First-principles data

hybrid DFT (HSE06) gives CuAgZnSiSTe3 [P1, No. 1] a volume of 26.0 Å³ per atom.